Simulation summary

aqueous cleavage of the Si-N bond of Si(OH)3-NH2 (a cluster model of silicon nitride) by water (helped by NH4⁺), 3 additional explicit H₂O, etchant at 1 mol L⁻¹, associative reaction path
functional: ωB97M-V/SMD//B3LYP-D4
remark: this method missed its lab check
Gibbs energy ΔG of the post-reactive complex relative to the reactants at infinite separation (25 °C): -26.2 kJ mol⁻¹

H_O (one H on an O site) in amorphous In-Ga-Zn oxide with In:Ga:Zn = 5:1:6, +1 charge state, H–Zn and H–In bond lengths 1.74 and 2.00 Å, shortest H···O distance 2.73 Å
functional: r²SCAN
remark: a learned potential made the glass; this method's wavenumbers just missed their lab check
top harmonic frequency among the H vibrations: 1173 1/cm
H Bader charge: -0.47 e

aqueous conversion of [Ce(C2O4)2(H2O)4]⁻ (dodecahedral, doublet, ligand bound by 4 carboxyl O) to [Ce(C2O4)2(H2O)2]⁻ (trigonal prismatic, doublet, ligand bound by 4 carboxyl O), balanced by liquid water; ligand, in any protonation state: oxalate
functional: LC-ωPBE-D3(BJ)/SMD//B3LYP-D4 with no outer waters
remark: not checked against measurements
Gibbs energy change under standard-state conditions at 25 °C: -1.2 kJ mol⁻¹

gaseous Ti(MeCp)Br3
functional: PBE0-D3(BJ)
electric dipole moment: 4.68 D
highest occupied molecular orbital eigenvalue, ε<sub>HOMO</sub>: -7.45 eV
calculated HOMO–LUMO gap: 4.57 eV
zero-point energy (ZPE): 305.1 kJ mol⁻¹
S°_298: 474 J/(mol K)
harmonic frequency of the strongest IR band: 852 1/cm